N<sub>2</sub>H<sub>4</sub>(ads) → NH<sub>2</sub>NH(ads) + H(ads) on Ir(111) with 1.9 nm⁻² of preadsorbed hexafluoroacetylacetonate (1.61 nm² cell, hfac: hexafluoroacetylacetonate) was studied in RPBE//rev-vdW-DF2 (remark: not checked against measurements), where its reaction energy with each species adsorbed separately equals -0.12 eV.
Within B3LYP-D4/C-PCM, the third transition state in the aqueous cleavage of the Si-O bond of SiF-O at a corner of the prism Si6O9, on the edge between its two triangles, whose other corners bear H (a cluster model of SiO2) by F⁻ (3 further explicit waters, etchant at 1 mol/L, associative path; at this point: Si-O breaks and 3 H transfers) is found to have a Si–O_LG distance (LG: leaving group) of 1.932 angstrom and a magnitude of the imaginary wavenumber of 381 1/cm.
A Hf substitutional on Si (HfSi) in 4H-carborundum (4H structure, k site of the Si sublattice, charge-neutral defect) was studied in PBEsol (partly with r²SCAN force constants) + T-matrix (remark: not checked against measurements; from a small supercell, whose images affect the defect strongly), where its lowest phonon scattering resonance frequency (sharp or broad) from phase-shift analysis equals 3.1 THz.
Within hybrid DFT (HSE06), an O vacancy plus N close to the interface between HfO<sub>2</sub> and the (0001) face of GaN (amorphous HfO<sub>2</sub> on GaN(0001) (Ga face), interface no. 1, 0.8 Å from the interface into the HfO<sub>2</sub>) (remark: one site in one model; this method missed its lab check) is found to have a 14N isotropic hyperfine interaction at the main spin-bearing atom, charge state +3 of 15.9 MHz.
Within DFT (r2SCAN), an In atom (neighbours O at 2.08, 2.08, 2.12, 2.18 and 2.18 Å; nearest metal In at 3.24 Å; 2.55 Å from the defect) at interstitial H (charge +1; as a hydroxyl; nearest metals In at 2.5 Å, In at 2.6 Å, In at 2.7 Å, In at 2.8 Å and In at 3.0 Å) in In<sub>2</sub>O<sub>3</sub> (amorphous) (remark: such values missed their lab check, which had only other elements; a learned potential made the glass) is found to have a QCC C_Q for In-115 of -203 MHz and an electric field gradient asymmetry parameter of 0.80.
Within LAK with a full core hole on r²SCAN geometries, an O atom (neighbours Ga at 1.80 Å (which has 4 O), In at 2.15 Å (6 O), In at 2.22 Å (6 O); 2.6 Å from the defect) at an O vacancy (charge 0; the missing O was bonded to 1 In, 2 Ga and 1 Zn; nearest metals Ga at 1.8 Å, In at 1.8 Å, Zn at 2.5 Å, Ga at 2.5 Å and Ga at 3.5 Å) in a-InGaZnO (In:Ga:Zn = 3:2:1) (broadening width 1 eV, energies corrected to reproduce the experimental peak in ZnO) (remark: such values missed their lab check; a learned potential made the glass) is found to have an O K-edge XANES onset energy at σ = 0.25 Mb of 531.74 eV, an E<sub>centroid</sub> (O K-edge XAS, 528–548 eV) of 538.38 eV, a 1st peak energy in O K-XANES (of 3 peaks) of 533.9 eV, an absorption peak position E<sub>peak</sub> at the O K edge (peak 2 of 3) of 536.6 eV and a photon energy at the 3rd of 3 O K-edge absorption maxima of 545.0 eV.
Within B2GP-PLYP-D3(BJ)//ωB97X-D3(BJ), gaseous Fe(CO)3(PF3) (name: tricarbonyl(trifluorophosphine)iron) (remark: not checked against measurements; spin-contaminated) is found to have an anion VDE of 2.91 eV.
The Be-Be pair (Be<sub>i</sub>–Be<sub>Ga</sub>) in wurtzite gallium(III) nitride (charge +1, Cs symmetry, local vibrational mode: the 8th highest of 10, in a phonon gap) was studied in DFT (r2SCAN) (remark: its lab check passed, but had no case like this), where its harmonic vibrational frequency equals 451 1/cm.
Within hybrid DFT (HSE06), H_i near the SiO<sub>2</sub>/Al<sub>0.25</sub>Ga<sub>0.75</sub>N interfaces (polar faces of Al<sub>0.25</sub>Ga<sub>0.75</sub>N) (3.6 Å into the amorphous SiO2 from interface 1, the metal face, (0001), of Al0.25Ga0.75N against SiO2, bonded to 1 O at charge +1, bonded to 1 Si at charge -1, Fermi level at the VBM of Al0.25Ga0.75N, against H2 molecules) (remark: one site in one model; the defect moves or rebonds away from this site; not converged with the cell's size; not checked against measurements) is found to have a formation energy, charge state 0 of 2.22 eV and a formation energy, charge state -1 of 3.64 eV.
Substitutional Pt (PtGe) in α-germanium (most stable geometry for each charge state) was studied in DD-r²SCAN (remark: the spin is unsure), where its relaxation volume in charge state 0 equals -1.4 Å^3, its lower bound over defect orientations of the formation energy change per unit tensile biaxial strain in the (001) plane, defect charge 0 equals -59 meV/%, its maximum dE_f/dε over defect orientations for biaxial tensile strain in the (001) plane, charge state 0 equals 142 meV/%, its strain derivative of the defect formation energy for uniaxial stress along [110] (tensile strain positive), charge state 0, minimum over defect orientations equals -29 meV/% and its dE_f/dε for uniaxial stress ∥ [110] (ε > 0 in tension, q = 0, max. over orientations) equals 70 meV/%.
the aqueous cleavage of the Ti-O bond of Ti(OH)3-OTi(OH)3 (a cluster model of TiO2) by acid hydrolysis with H3O⁺ (2 further explicit waters, etchant at 1 mol/L, hydrolysis) was studied in ωB97M-V/C-PCM//B3LYP-D4 (remark: this method missed its lab check; the change with temperature is unreliable; the metal has fewer neighbors than in many solids, so may react far more easily than its film; the metal may hold too few waters; ωB97M-V's barriers on metals are below measured ones; forms with a further bridge, which can be much lower, were left out), where its log₁₀(k<sub>TST</sub>/s⁻¹) per bond (80 °C, [etchant] = 1 M) equals 7.7 and its log₁₀(k<sub>TST</sub>/s⁻¹) per bond (160 °C, [etchant] = 1 M) equals 8.8.
Within HISS, an O vacancy with added NH near the interface of amorphous SiO2 on amorphous InGaZnO4 (6.4 Å into the amorphous InGaZnO4 from interface 1) (remark: one site in one model; a nearby site is lower; a lower state of another sort isn't counted; a lower structure may be missing; the passivant doesn't stay bonded at the defect; includes a wider rearrangement of the stack; an unsure charge correction; not checked against measurements) is found to have an E<sub>bind</sub>(NH) (relative to the isolated radical, Fermi energy at the VBM of amorphous InGaZnO<sub>4</sub>, positive if exothermic) of 11.21 eV and an energy required to remove the bound NH as a free radical with the electron chemical potential at mid-gap of amorphous InGaZnO<sub>4</sub> of 4.10 eV.
Within r²SCAN+rVV10 with HSE06 band edges, a Hf substitutional on Al (HfAl) in AlGaSb<sub>2</sub> (space group P-4m2) (ordered alloy) (remark: spin-orbit coupling matters here, and is left out; less sure for a partly filled d or f shell; this method missed its lab check) is found to have a charge-state transition level (+1/0) referenced to the VBM of 0.83 eV and a charge-state transition level (+1/0) under the CBM of 0.26 eV.
Within DFT (r2SCAN), B on Be's site next to interstitial H in wurtzite BeO (space group P63mc) (charge -4, C1 symmetry, local vibrational mode: the 2nd highest of 2, a bend or wag of H across its bond to B) (remark: the structure may be metastable in r2SCAN) is found to have a harmonic vibrational frequency of 1225 1/cm, a harmonic local-mode frequency with boron-10 substituted for the defect's boron-11 atom of 1228 1/cm and a harmonic vibrational frequency with ¹⁸O substituted for ¹⁶O at an O site 1.52 Å from the defect B atom of 1221 1/cm.
SiH<sub>3</sub>N(CH<sub>3</sub>)<sub>2</sub>_ad → N(CH<sub>3</sub>)<sub>2</sub>_ad + SiH<sub>3</sub>_ad on I-precovered TaSi<sub>2</sub>(10-12) (Si-term., 6.5 I_ad/nm²) (1.53 nm² surface supercell) was studied in harmonic transition-state theory on r²SCAN+rVV10//rev-vdW-DF2 (remark: the same calculation in rev-vdW-DF2 missed its lab check on clean surfaces' barriers; the surface itself rearranges; the layer rearranges into a higher form than its reference, and a lower one may exist; the search may have missed a lower arrangement of the layer; may be too fast, as any rise to the separated fragments isn't counted), where its log10(reaction probability per collision from the gas) at 300 °C, site blocking by the layer ignored equals -30.3.
Within r²SCAN+rVV10, acetic acid adsorbed on TiN(111), with a full layer of F in the places of the next N (coverage 1.08 per nm², intact) (remark: an idealized termination) is found to have a slab deformation energy of 0.02 eV, a distortion energy of the adsorbate, E<sub>dist</sub>,ads of 0.00 eV, an interaction energy of adsorbate and substrate frozen in their adsorbed geometries of -0.36 eV and a nonlocal dispersion component of E<sub>ads</sub> of -0.23 eV.
Within RPBE on r²SCAN+rVV10 geometries, a polar Pca2_1 Hf<sub>0.5</sub>Zr<sub>0.5</sub>O<sub>2</sub>(001) slab between the (110) faces of two tungsten electrodes shorted together (8 cation planes thick, ordered alloy, bcc W strained to fit the film, abrupt single-domain model, polarization counted from cubic fluorite, with Mg in place of all the outermost cations and 1 O removed for each outermost cation at its top interface) (remark: not checked against measurements; such voltages were far off in lab checks, mostly with the wrong sign) is found to have a built-in bias from the top-minus-bottom electron barrier difference at zero electric displacement of 0.76 V.
Within RPBE on r²SCAN geometries, a single interstitial Hf atom in a-Ta<sub>39</sub>Al<sub>14</sub>N<sub>47</sub> (initially placed in the largest voids and relaxed, averaged over sites) (remark: not checked against measurements; a learned potential made the glass; an estimate, as the glass settled further at some sites) is found to have a solution energy with respect to elemental bulk Hf of 0.05 eV.
Within rev-vdW-DF2, the band of the O-H stretch of hydrogen-bonded OH bonded to two Al (one mode per cell) at the reacting site after the step Ru(dmbd)(CO)3 → Ru(dmbd)(CO)2* + CO (dmbd = 2,3-dimethylbutadiene) on hydroxylated α-Al<sub>2</sub>O<sub>3</sub>(0001) (15.3 bridging OH/nm²) (1.4 nm² supercell) (remark: such values missed their lab check in r2SCAN+rVV10; the product may have lower forms) is found to have a harmonic frequency of 3534 1/cm.
an SnS-type monolayer of SnGeS2 (Ge and S above, Sn and S below) (in a form with no polar shift, on the polar form's lattice) was studied in DFT (r2SCAN) (remark: not checked against measurements), where its relative energy E<sub>rel</sub> with the polar configuration as reference equals 663.65 meV per 4-atom cell.
one Ni adatom on strained W(110) (ε<sub>xx</sub> = ε<sub>yy</sub> = +1.5%) was studied in r²SCAN+rVV10, where its shortest distance to an W atom at the most stable adsorption site equals 2.39 angstrom, its height above the topmost atom of the clean surface at the most stable adsorption site equals 1.73 angstrom, its atoms-in-molecules (AIM) charge at the lowest-energy site equals -0.40 e and its size of the adatom's Hirshfeld spin moment at its lowest-energy binding site equals 0.39 Bohr magnetons.
Within DFT (r2SCAN), H in an interstitial position (H<sub>i</sub>) in zinc-blende ZnSe (total magnetic moment 1 μB for q = 0 and 0 μB for q = -1) (remark: one charge is never the lowest (negative U); such values missed their lab check) is found to have a Franck–Condon shift d<sub>FC</sub> in charge state -1, from the geometry of charge state 0 of 0.99 eV.
Within r²SCAN+rVV10, a free-standing (011) slab of monoclinic (P21/c) ZrO<sub>2</sub> with 8 cation layers (both surfaces substituted, each with 1 × (3 O → 2 N) per 38 Å²) (remark: not checked against measurements) is found to have a surface stress component perpendicular to the 5.13 Å axis (positive in tension) of 2.68 N/m.
The Nb-Al pair (NbHf–AlHf) in baddeleyite-type hafnium dioxide (most stable geometry for each charge state) was studied in DFT (r2SCAN) (remark: the supercell may bias an open shell's anisotropy; not checked against measurements), where its linear strain dependence of the formation energy under in-plane biaxial tension on (001), defect charge -1, Fermi level pinned at the valence band edge equals 198 meV/% and its dE^f/dε under [100] uniaxial tension, charge state -1, E<sub>F</sub> = E<sub>V</sub> equals -9 meV/%.
the reaction of Ge(OGeH<sub>3</sub>)(OH)<sub>2</sub>–OGeH<sub>3</sub> (model compound for GeO<sub>2</sub>) with HF and the H<sub>3</sub>O⁺ ion that cleaves the Ge–O linkage in water (associative mechanism, 3 additional explicit waters, preformed etchant complex at 1 mol/L) was studied in r²SCAN-D4/SMD//B3LYP-D4 (remark: this method missed its lab check), where its free energy of the pre-reaction complex with respect to the isolated reactants at 25 °C equals 13.2 kJ mol⁻¹, its G(TS1) − G(separated reactants) for Ge–F bond formation with H transfer at 25 °C equals 28.1 kJ mol⁻¹, its relative Gibbs energy of intermediate 1 (adduct, 25 °C, separated reactants = 0) equals 0.7 kJ mol⁻¹, its free energy of intermediate 2 (an adduct) with respect to the isolated reactants at 25 °C equals -1.0 kJ mol⁻¹, its Gibbs free energy change ΔG on going from the separated reactants to the second TS (Ge–O scission) at 25 °C equals 14.4 kJ mol⁻¹ and its relative Gibbs energy of the post-reaction complex (25 °C, separated reactants as zero) equals 7.7 kJ mol⁻¹.
Within HSE06 ΔSCF on r²SCAN+rVV10 geometries, a Hf atom (in C11H22HfN3; bonded to 3 N and 5 C, and to N of the surface) of reacted HfCp(NMe2)3 (split into C11H22HfN3 (on N and Si) and H (on N)) on bare (0001) β-Si<sub>3</sub>N<sub>4</sub> (surface coverage 0.67 nm⁻²) (remark: its lab check passed, but had no case like this; the surface is metastable, as it has a lower form; its calibration, in a metal, may not carry over; other products may be lower; less sure for a transition metal in a compound) is found to have a binding energy E<sub>b</sub> of the hafnium 4f7/2 level with respect to the vacuum level of the surface without adsorbates (calibrated to one measured line) of 22.09 eV.
Ti on Mg's site next to interstitial H in MgO (space group Fm-3m) (charge 0, spin 1/2, about Cs symmetry, nucleus: Mg with 1 H at 1.84 Å and 6 O at 2.09 to 2.26 Å, 2.87 Å from the atom with the most spin, mean of 2 alike) was studied in DD-PBE0 on HSE06 geometries (remark: the isotropic part lacks core polarization), where its ²⁵Mg isotropic hyperfine coupling constant equals 0.71 MHz and its axial component b of the ²⁵Mg hyperfine tensor (A<sub>∥</sub> = A<sub>iso</sub> + 2b) equals -0.23 MHz.
Within ωB97X-D3(BJ), gaseous RuH(hfac)(CO)2⁺ (doublet, cation of: dicarbonyl(hexafluoroacetylacetonato)hydridoruthenium) is found to have a Hirshfeld spin population on the hfac ligand of 0.14 and a Hirshfeld spin population per carbonyl ligand of 0.03.
polar orthorhombic (Pca21) ZrO2 with Sc on 3.12% of the cation sites and H on 1.56% of the anion sites (stress-free, one quasi-random Zr31ScO63H cell) was studied in r²SCAN+rVV10 (remark: not checked against measurements), where its average high-frequency dielectric constant ε<sub>∞</sub> equals 5.06.
Within collision-limit rate theory on CCSD(T)//ωB97X-D3(BJ), the homogeneous gas-phase protolytic reaction between TiHI<sub>3</sub> and H<sub>2</sub> producing TiH<sub>2</sub>I<sub>2</sub> and HI (remark: the same calculation in ωB97M-V missed its lab check on rates; no saddle was found, and the real rate may be far lower; the pair may lose H2 instead) is found to have a base-10 logarithm of an upper limit to the limiting high-pressure rate constant k<sub>∞</sub> in cm³ molecule⁻¹ s⁻¹ at 100 °C of -34.4, a base-10 logarithm of an upper limit to the limiting high-pressure rate constant k<sub>∞</sub> in cm³ molecule⁻¹ s⁻¹ at 200 °C of -28.6, a base-10 logarithm of an upper limit to the limiting high-pressure rate constant k<sub>∞</sub> in cm³ molecule⁻¹ s⁻¹ at 300 °C of -24.8 and a base-10 logarithm of an upper limit to the limiting high-pressure rate constant k<sub>∞</sub> in cm³ molecule⁻¹ s⁻¹ at 400 °C of -22.2.
Within r²SCAN+rVV10, the antipolar Pbca phase of ZrO<sub>2</sub> with Al and Ta substituted on 6.25% and 6.25% of the cation sites, respectively (epitaxial constraint: polar phase (001), biaxial strain 0%, orientation of lowest energy for this phase, 1 SQS, Zr<sub>28</sub>Al<sub>2</sub>Ta<sub>2</sub>O<sub>64</sub>) is found to have a volume per cation site of 33.00 Å^3 and an in-plane film stress, averaged over the two in-plane directions (tensile > 0) of 0.4 GPa.
Nb at the Rh(111)/β-Si<sub>3</sub>N<sub>4</sub>(0001) coincidence interface (substituting for Rh 0.9 Å from the interface plane, one solute atom per 1.56 nm², matched at 25:3 surface cells, rotated by 30°, Si<sub>3</sub>N<sub>4</sub> strained by 2% and 2%) was studied in DFT (r2SCAN) (remark: not checked against measurements; an idealized interface, with no sites tried inside the Si3N4), where its E<sub>seg</sub> relative to a substitutional site in bulk Rh (negative if bound) equals -0.54 eV.